Computed values

CsTlIn2Cl4 [P2/m] by LDA (VWN) (remark: doubtful) => mean electron mass 0.42 m_e
NaBiTi2O6 [R3], under biaxial strain of +2.4% in the (0001) plane by r2SCAN meta-GGA (remark: doubtful) => mean electron mass 1.05 m_e
HBr phase III, (001) in-plane biaxial strain of +2.4%, no out-of-plane cell relaxation by r2SCAN meta-GGA => mean electron mass 0.39 m_e
ordered In0.6Al0.4P0.6As0.4 [R3m], at a pressure of 1 GPa by DFT (PBEsol) => mean electron mass 0.07 m_e
C6H2Br2N2O [P212121] by r2SCAN+D3(BJ) => mean electron mass 4.10 m_e
La2SnN2Se2 [I4/mmm] by r2SCAN meta-GGA => mean electron mass 0.16 m_e
SiBr4 [C2/c] by DFT-LDA => mean electron mass 1.68 m_e
Sr2SnO4 [P21/c], +1.6% [010] uniaxial strain by optB88-vdW => mean electron mass 0.40 m_e
Ba2BO3Br [P321] by vdW-DF3-opt2 => mean electron mass 0.50 m_e
Cs4KCuO2S [P4/mmm] by HSE06 hybrid DFT => mean electron mass 0.52 m_e
CuBSSe [Cc] by DFT-LDA => mean electron mass 0.42 m_e
thortveitite-type In2Si2O7 by HSE06 hybrid DFT => mean electron mass 0.38 m_e
Ge3SbO4F3 [P1] by DFT (PBEsol) => mean electron mass 2.75 m_e
Ca2Ta2O7 [Fd-3m], +1% biaxial strain in the (001) plane by HSE06 hybrid DFT => mean electron mass 0.70 m_e
Rb3CrH6 [Fm-3m] by DFT (PBEsol) => mean electron mass 0.67 m_e
Ba2In2O5 [Ima2], +2% uniaxial strain along [010] by r2SCAN meta-GGA => mean electron mass 0.27 m_e
C16H11BrO [P1] by rVV10 (remark: doubtful) => mean electron mass 5.81 m_e
Cd5OTe4 [I-4m2], -1.2% [001] uniaxial strain by DFT (PBEsol) => mean electron mass 0.05 m_e
C5FeO5 [C2/c], at a pressure of 1 GPa by mBEEF => mean electron mass 3.47 m_e
Kr [Fm-3m], at a pressure of 4.5 GPa by r2SCAN+D3(BJ) => mean electron mass 0.37 m_e; vs experiment: Kr (solid, Fm-3m) at ambient pressure: electron mass 0.5 m_e (from Wannier series of methyl iodide impurity, impurity absorption spectra)
ordered Ag2CdSn0.5Ge0.5S4 [Pm], at a pressure of 1.5 GPa by BEEF-vdW => mean electron mass 0.13 m_e
CdTlN3O6 [R3] by DFT (PBEsol) => mean electron mass 2.20 m_e
tetragonal PbTiO3 [P4mm], shear strain of +2.25% between the [110] and [001] directions by TASK (remark: doubtful: the result may have an error that comes from the set-up or the analysis) => mean electron mass 1.12 m_e
C4H12Ge [Pnma] by HISS => mean electron mass 0.56 m_e